DFT results

B1 magnesium oxide, Au dopant on a Mg site, charge +1, spin 1, about Oh symmetry, nucleus: Mg with 6 O at 2.06 to 2.10 Å, 4.26 Å from the atom with the most spin, mean of 6 alike / HSE06 / ²⁵Mg NQCC: 0.32 MHz / Voronoi spin population of the atom: 0.009 electrons / spin-up minus spin-down s occupation in the atom's PAW sphere: 0.001 electrons / integrated p spin density inside the atomic PAW sphere: 0.002 electrons / Nd↑ − Nd↓ in the atom's PAW sphere: 0.001 electrons
4H-silicon carbide [P6_3mc], pair made of antisite Si on the C sublattice and a Mg dopant on a Si site, 4H polytype, charge -1, spin 1/2, on the quasi-cubic site of C and the quasi-cubic site of Si, about C3v symmetry, nucleus: Mg with 4 C at 2.03 to 2.41 Å and 4 Si at 2.40 to 2.64 Å, part of the defect, 2.4 Å from the atom with the most spin / r²SCAN on HSE06 geometries / ²⁵Mg NQCC: 19.8 MHz / Voronoi spin population of the atom: 0.078 electrons